Relaxed structures from a DFT study of these cases:
- the reaction Sn(OCH3)2* + F* + CH3OH(g) → Sn(OCH3)3* + HF(g) at a top Sn atom (originally bonded to 5 O and 1 F) on fluorinated rutile SnO2(110), with 9.3 F per nm²
- the reaction Sn(OCH3)3* + F* → Sn vacancy + SnF(OCH3)3(g) at a top Sn atom (originally bonded to 5 O and 1 F) on fluorinated rutile SnO2(110), with 9.3 F per nm²
- the reaction Sn* + 4 F* → Sn vacancy + SnF4(g) at a top Sn atom (originally bonded to 5 O and 1 F) on fluorinated rutile SnO2(110), with 9.3 F per nm²
- the reaction Sn* + 4 F* + 3 CH3OH(g) → Sn vacancy + SnF(OCH3)3(g) + 3 HF(g) at a top Sn atom (originally bonded to 5 O and 1 F) on fluorinated rutile SnO2(110), with 9.3 F per nm²
- the reaction Sn(OCH3)2* + F* + Si(CH3)3(OCH3)(g) → Sn(OCH3)3* + SiF(CH3)3(g) at a top Sn atom (originally bonded to 5 O and 1 F) on fluorinated rutile SnO2(110), with 9.3 F per nm²
- the reaction Sn* + 4 F* + 3 Si(CH3)3(OCH3)(g) → Sn vacancy + SnF(OCH3)3(g) + 3 SiF(CH3)3(g) at a top Sn atom (originally bonded to 5 O and 1 F) on fluorinated rutile SnO2(110), with 9.3 F per nm²
- a top Sn atom (originally bonded to 5 O and 1 F) carrying 2 OCH3 (the surface has 2 F fewer) on fluorinated rutile SnO2(110), with 9.3 F per nm²
- a top Sn atom (originally bonded to 5 O and 1 F) carrying 3 OCH3 (the surface has 3 F fewer) on fluorinated rutile SnO2(110), with 9.3 F per nm²

They can include metastable forms and reference structures, such as a clean host or a free molecule. Learned potentials proposed many of the starting structures, and made any amorphous part.

A slab (C3F21H9O87Sn48), relaxed in r2SCAN+rVV10 with the first 78 atoms held:
168
Lattice="11.7086 0 0 4.0184 10.9974 0 0 0 35" pbc="T T F"
F 2.622 1.834 6.001
F 5.241 3.667 6.001
F 7.865 5.499 6.001
F 10.487 7.33 6.001
F 13.108 9.16 6
F 4.019 10.996 6
F 7.162 0.92 6.77
F 9.783 2.751 6.77
F 12.404 4.586 6.769
F 3.317 6.419 6.77
F 5.939 8.251 6.77
F 8.559 10.085 6.769
Sn 11.705 0.003 7.896
Sn 2.618 1.837 7.897
Sn 5.239 3.67 7.898
Sn 7.86 5.502 7.898
Sn 10.481 7.336 7.897
Sn 13.102 9.168 7.897
O 9.626 0.187 8.003
O 4.697 1.655 8.011
O 12.247 2.02 8.004
O 7.318 3.487 8.01
O 3.159 3.853 8.006
O 9.939 5.321 8.011
O 5.781 5.686 8.006
O 12.56 7.154 8.012
O 8.402 7.519 8.005
O 3.473 8.987 8.01
O 11.023 9.352 8.005
O 6.094 10.82 8.011
Sn 5.851 0.004 8.1
Sn 8.472 1.837 8.101
Sn 11.093 3.67 8.098
Sn 13.714 5.503 8.1
Sn 4.627 7.336 8.1
Sn 7.248 9.169 8.099
O 7.161 0.921 9.353
O 9.782 2.755 9.352
O 12.402 4.587 9.352
O 3.316 6.42 9.352
O 5.937 8.254 9.352
O 8.558 10.087 9.352
O 11.704 0.006 9.982
O 2.617 1.838 9.983
O 5.239 3.671 9.983
O 7.86 5.503 9.983
O 10.481 7.336 9.983
O 13.102 9.17 9.983
Sn 1.308 0.92 11.277
Sn 3.929 2.753 11.277
Sn 6.55 4.586 11.278
Sn 9.171 6.419 11.278
Sn 11.792 8.252 11.277
Sn 14.413 10.085 11.277
O 9.217 0.772 11.363
Sn 7.162 0.921 11.416
O 5.106 1.071 11.364
O 11.839 2.604 11.364
Sn 9.783 2.753 11.415
O 7.727 2.903 11.363
O 2.751 4.437 11.364
Sn 12.404 4.586 11.414
O 10.348 4.736 11.364
O 5.373 6.27 11.362
Sn 3.317 6.42 11.415
O 12.969 6.569 11.362
O 7.994 8.103 11.363
Sn 5.938 8.252 11.415
O 3.882 8.402 11.363
O 10.614 9.936 11.362
Sn 8.559 10.085 11.415
O 6.503 10.235 11.362
O 11.706 0.004 12.594
O 2.618 1.837 12.595
O 5.239 3.671 12.595
O 7.86 5.504 12.595
O 10.482 7.336 12.595
O 13.102 9.169 12.594
O 7.144 0.913 13.4
O 9.769 2.748 13.448
O 12.406 4.592 13.457
O 3.312 6.419 13.462
O 5.938 8.255 13.454
O 8.577 10.101 13.466
Sn 11.705 -0.001 14.636
Sn 2.618 1.842 14.635
Sn 5.246 3.666 14.647
Sn 7.853 5.509 14.635
Sn 10.486 7.335 14.636
Sn 13.099 9.181 14.648
O 9.668 0.15 14.66
O 4.657 1.697 14.697
Sn 8.423 1.804 14.739
O 12.27 1.987 14.7
O 7.296 3.542 14.671
Sn 11.084 3.664 14.734
O 3.18 3.825 14.714
O 9.914 5.354 14.707
O 5.799 5.659 14.699
O 12.542 7.185 14.719
O 8.429 7.485 14.703
O 3.453 9.014 14.707
Sn 7.26 9.178 14.746
O 11.047 9.3 14.692
O 6.068 10.856 14.707
Sn 5.892 0.034 14.81
Sn 13.71 5.501 14.788
Sn 4.628 7.338 14.776
O 7.187 0.932 16.015
O 9.758 2.73 16.014
O 12.37 4.561 16.076
O 3.317 6.416 16.077
O 5.963 8.257 16.064
O 8.562 10.091 16.061
O 11.681 0.034 16.721
O 2.619 1.835 16.722
O 5.264 3.672 16.724
O 7.867 5.492 16.718
O 10.478 7.345 16.724
O 13.102 9.216 16.727
Sn 1.298 0.929 17.963
Sn 9.662 2.668 18.001
Sn 3.942 2.76 17.967
Sn 6.575 4.569 18
Sn 9.174 6.413 17.959
O 12.918 6.577 18.037
Sn 11.799 8.278 17.974
O 3.872 8.445 18.035
Sn 14.405 10.121 18.01
O 11.768 2.547 18.146
O 2.739 4.395 18.054
O 10.263 4.689 18.136
O 5.403 6.24 18.061
Sn 3.303 6.421 18.148
O 8.033 8.096 18.119
Sn 5.932 8.249 18.141
Sn 8.558 10.1 18.089
O 6.499 10.274 18.077
O 5.108 1.125 18.187
Sn 12.366 4.566 18.158
O 10.633 9.902 18.21
O 7.743 3.004 18.42
O 9.326 0.76 18.471
F 2.572 1.868 19.302
F 5.138 3.802 19.296
F 7.843 5.641 19.332
F 10.502 7.264 19.307
F 13.252 8.972 19.283
F 4.141 10.933 19.338
Sn 6.663 0.609 19.572
F 12.326 4.555 20.071
F 3.302 6.427 20.053
F 5.977 8.302 20.058
O 8.878 10.507 20.085
O 11.759 10.447 20.727
O 6.284 1.991 20.904
H 9.592 8.783 21.043
H 6.869 3.969 21.095
H 9.54 0.412 21.173
H 8.208 2.811 21.164
H 7.834 9.1 21.177
C 8.826 9.549 21.162
C 7.158 2.969 21.43
C 12.713 10.91 21.661
H 9.006 10.097 22.087
H 13.099 10.031 22.183
H 8.255 0.591 22.399
H 7.079 2.937 22.521

A slab (C3F21H9O87Sn48), relaxed in r2SCAN+rVV10 with the first 78 atoms held:
168
Lattice="11.7086 0 0 4.0184 10.9974 0 0 0 35" pbc="T T F"
F 2.622 1.834 6.001
F 5.241 3.667 6.001
F 7.865 5.499 6.001
F 10.487 7.33 6.001
F 13.108 9.16 6
F 4.019 10.996 6
F 7.162 0.92 6.77
F 9.783 2.751 6.77
F 12.404 4.586 6.769
F 3.317 6.419 6.77
F 5.939 8.251 6.77
F 8.559 10.085 6.769
Sn 11.705 0.003 7.896
Sn 2.618 1.837 7.897
Sn 5.239 3.67 7.898
Sn 7.86 5.502 7.898
Sn 10.481 7.336 7.897
Sn 13.102 9.168 7.897
O 9.626 0.187 8.003
O 4.697 1.655 8.011
O 12.247 2.02 8.004
O 7.318 3.487 8.01
O 3.159 3.853 8.006
O 9.939 5.321 8.011
O 5.781 5.686 8.006
O 12.56 7.154 8.012
O 8.402 7.519 8.005
O 3.473 8.987 8.01
O 11.023 9.352 8.005
O 6.094 10.82 8.011
Sn 5.851 0.004 8.1
Sn 8.472 1.837 8.101
Sn 11.093 3.67 8.098
Sn 13.714 5.503 8.1
Sn 4.627 7.336 8.1
Sn 7.248 9.169 8.099
O 7.161 0.921 9.353
O 9.782 2.755 9.352
O 12.402 4.587 9.352
O 3.316 6.42 9.352
O 5.937 8.254 9.352
O 8.558 10.087 9.352
O 11.704 0.006 9.982
O 2.617 1.838 9.983
O 5.239 3.671 9.983
O 7.86 5.503 9.983
O 10.481 7.336 9.983
O 13.102 9.17 9.983
Sn 1.308 0.92 11.277
Sn 3.929 2.753 11.277
Sn 6.55 4.586 11.278
Sn 9.171 6.419 11.278
Sn 11.792 8.252 11.277
Sn 14.413 10.085 11.277
O 9.217 0.772 11.363
Sn 7.162 0.921 11.416
O 5.106 1.071 11.364
O 11.839 2.604 11.364
Sn 9.783 2.753 11.415
O 7.727 2.903 11.363
O 2.751 4.437 11.364
Sn 12.404 4.586 11.414
O 10.348 4.736 11.364
O 5.373 6.27 11.362
Sn 3.317 6.42 11.415
O 12.969 6.569 11.362
O 7.994 8.103 11.363
Sn 5.938 8.252 11.415
O 3.882 8.402 11.363
O 10.614 9.936 11.362
Sn 8.559 10.085 11.415
O 6.503 10.235 11.362
O 11.706 0.004 12.594
O 2.618 1.837 12.595
O 5.239 3.671 12.595
O 7.86 5.504 12.595
O 10.482 7.336 12.595
O 13.102 9.169 12.594
O 7.144 0.913 13.4
O 9.769 2.748 13.448
O 12.406 4.592 13.457
O 3.312 6.419 13.462
O 5.937 8.255 13.454
O 8.577 10.101 13.465
Sn 11.705 -0.001 14.635
Sn 2.618 1.842 14.635
Sn 5.246 3.665 14.647
Sn 7.853 5.509 14.634
Sn 10.486 7.335 14.636
Sn 13.098 9.181 14.649
O 9.668 0.15 14.659
O 4.657 1.697 14.696
Sn 8.423 1.805 14.739
O 12.27 1.987 14.7
O 7.296 3.543 14.671
Sn 11.084 3.664 14.735
O 3.18 3.825 14.713
O 9.914 5.354 14.707
O 5.798 5.658 14.699
O 12.543 7.185 14.72
O 8.43 7.486 14.702
O 3.453 9.014 14.708
Sn 7.259 9.178 14.745
O 11.047 9.3 14.691
O 6.068 10.856 14.708
Sn 5.892 0.034 14.809
Sn 13.71 5.501 14.789
Sn 4.627 7.337 14.777
O 7.187 0.932 16.015
O 9.76 2.727 16.015
O 12.371 4.56 16.077
O 3.317 6.416 16.077
O 5.963 8.257 16.063
O 8.561 10.091 16.06
O 11.678 0.037 16.721
O 2.621 1.835 16.723
O 5.263 3.671 16.724
O 7.867 5.495 16.717
O 10.479 7.345 16.724
O 13.1 9.217 16.728
Sn 1.298 0.93 17.963
Sn 9.662 2.668 18.002
Sn 3.945 2.758 17.969
Sn 6.576 4.569 17.998
Sn 9.174 6.413 17.958
O 12.918 6.576 18.038
Sn 11.8 8.277 17.975
O 3.872 8.445 18.033
Sn 14.405 10.122 18.009
O 11.767 2.547 18.148
O 2.74 4.394 18.057
O 10.264 4.69 18.137
O 5.402 6.24 18.061
Sn 3.303 6.42 18.149
O 8.032 8.097 18.117
Sn 5.931 8.248 18.14
Sn 8.554 10.1 18.087
O 6.496 10.274 18.076
O 5.11 1.123 18.19
Sn 12.366 4.565 18.159
O 10.631 9.9 18.206
O 7.746 3.009 18.415
O 9.324 0.759 18.481
F 2.571 1.867 19.303
F 5.144 3.799 19.298
F 7.842 5.644 19.331
F 10.501 7.266 19.307
F 13.254 8.972 19.282
F 4.142 10.932 19.337
Sn 6.666 0.589 19.574
F 12.329 4.555 20.072
F 3.305 6.431 20.054
F 5.976 8.3 20.057
O 8.874 10.503 20.084
O 11.733 10.405 20.734
O 6.314 1.981 20.902
H 6.981 3.938 21.056
H 9.57 8.778 21.053
H 9.534 0.314 21.214
H 8.265 2.724 21.187
H 7.814 9.111 21.18
C 8.81 9.55 21.166
C 7.216 2.936 21.422
C 12.683 10.838 21.686
H 8.993 10.101 22.088
H 13.032 9.948 22.215
H 8.233 0.533 22.415
H 7.11 2.935 22.51

A slab (C3F21H9O87Sn48), relaxed in r2SCAN+rVV10 with the first 78 atoms held:
168
Lattice="11.7086 0 0 4.0184 10.9974 0 0 0 35" pbc="T T F"
F 2.622 1.834 6.001
F 5.241 3.667 6.001
F 7.865 5.499 6.001
F 10.487 7.33 6.001
F 13.108 9.16 6
F 4.019 10.996 6
F 7.162 0.92 6.77
F 9.783 2.751 6.77
F 12.404 4.586 6.769
F 3.317 6.419 6.77
F 5.939 8.251 6.77
F 8.559 10.085 6.769
Sn 11.705 0.003 7.896
Sn 2.618 1.837 7.897
Sn 5.239 3.67 7.898
Sn 7.86 5.502 7.898
Sn 10.481 7.336 7.897
Sn 13.102 9.168 7.897
O 9.626 0.187 8.003
O 4.697 1.655 8.011
O 12.247 2.02 8.004
O 7.318 3.487 8.01
O 3.159 3.853 8.006
O 9.939 5.321 8.011
O 5.781 5.686 8.006
O 12.56 7.154 8.012
O 8.402 7.519 8.005
O 3.473 8.987 8.01
O 11.023 9.352 8.005
O 6.094 10.82 8.011
Sn 5.851 0.004 8.1
Sn 8.472 1.837 8.101
Sn 11.093 3.67 8.098
Sn 13.714 5.503 8.1
Sn 4.627 7.336 8.1
Sn 7.248 9.169 8.099
O 7.161 0.921 9.353
O 9.782 2.755 9.352
O 12.402 4.587 9.352
O 3.316 6.42 9.352
O 5.937 8.254 9.352
O 8.558 10.087 9.352
O 11.704 0.006 9.982
O 2.617 1.838 9.983
O 5.239 3.671 9.983
O 7.86 5.503 9.983
O 10.481 7.336 9.983
O 13.102 9.17 9.983
Sn 1.308 0.92 11.277
Sn 3.929 2.753 11.277
Sn 6.55 4.586 11.278
Sn 9.171 6.419 11.278
Sn 11.792 8.252 11.277
Sn 14.413 10.085 11.277
O 9.217 0.772 11.363
Sn 7.162 0.921 11.416
O 5.106 1.071 11.364
O 11.839 2.604 11.364
Sn 9.783 2.753 11.415
O 7.727 2.903 11.363
O 2.751 4.437 11.364
Sn 12.404 4.586 11.414
O 10.348 4.736 11.364
O 5.373 6.27 11.362
Sn 3.317 6.42 11.415
O 12.969 6.569 11.362
O 7.994 8.103 11.363
Sn 5.938 8.252 11.415
O 3.882 8.402 11.363
O 10.614 9.936 11.362
Sn 8.559 10.085 11.415
O 6.503 10.235 11.362
O 11.706 0.004 12.594
O 2.618 1.837 12.595
O 5.239 3.671 12.595
O 7.86 5.504 12.595
O 10.482 7.336 12.595
O 13.102 9.169 12.594
O 7.144 0.914 13.4
O 9.769 2.748 13.449
O 12.405 4.593 13.457
O 3.311 6.42 13.462
O 5.937 8.255 13.454
O 8.577 10.102 13.465
Sn 11.704 0 14.635
Sn 2.618 1.842 14.636
Sn 5.246 3.666 14.647
Sn 7.853 5.51 14.635
Sn 10.486 7.335 14.636
Sn 13.098 9.181 14.648
O 9.667 0.15 14.66
O 4.657 1.697 14.696
Sn 8.422 1.805 14.74
O 12.27 1.987 14.7
O 7.296 3.543 14.673
Sn 11.084 3.664 14.735
O 3.18 3.825 14.711
O 9.914 5.354 14.709
O 5.798 5.659 14.698
O 12.543 7.185 14.72
O 8.43 7.487 14.7
O 3.453 9.015 14.708
Sn 7.259 9.178 14.745
O 11.047 9.3 14.691
O 6.067 10.856 14.71
Sn 5.892 0.034 14.81
Sn 13.71 5.501 14.789
Sn 4.627 7.338 14.777
O 7.187 0.931 16.016
O 9.762 2.725 16.015
O 12.37 4.561 16.077
O 3.317 6.417 16.077
O 5.963 8.257 16.063
O 8.56 10.092 16.059
O 11.674 0.042 16.721
O 2.622 1.836 16.724
O 5.262 3.672 16.724
O 7.867 5.498 16.716
O 10.481 7.342 16.724
O 13.101 9.217 16.728
Sn 1.298 0.931 17.962
Sn 9.662 2.668 18.003
Sn 3.948 2.757 17.972
Sn 6.575 4.571 17.996
Sn 9.174 6.414 17.958
O 12.919 6.575 18.039
Sn 11.802 8.274 17.974
O 3.872 8.446 18.032
Sn 14.405 10.123 18.009
O 11.765 2.546 18.148
O 2.742 4.393 18.06
O 10.265 4.691 18.137
O 5.402 6.242 18.064
Sn 3.304 6.42 18.148
O 8.033 8.1 18.119
Sn 5.931 8.249 18.14
Sn 8.554 10.104 18.087
O 6.496 10.276 18.075
O 5.112 1.122 18.195
Sn 12.367 4.564 18.159
O 10.634 9.898 18.197
O 7.747 3.012 18.401
O 9.315 0.758 18.486
F 2.571 1.866 19.303
F 5.149 3.799 19.3
F 7.841 5.647 19.331
F 10.503 7.267 19.307
F 13.257 8.971 19.281
F 4.138 10.935 19.336
Sn 6.687 0.571 19.567
F 12.33 4.554 20.072
F 3.298 6.437 20.053
F 5.973 8.308 20.057
O 8.883 10.501 20.084
O 11.715 10.364 20.742
O 6.368 1.984 20.881
H 7.122 3.91 21.038
H 9.546 8.756 21.042
H 9.565 0.188 21.184
H 8.351 2.64 21.163
H 7.8 9.134 21.189
C 8.807 9.548 21.165
C 7.313 2.897 21.402
C 12.7 10.76 21.674
H 9.014 10.091 22.086
H 13.015 9.86 22.209
H 8.296 0.484 22.401
H 7.21 2.896 22.491
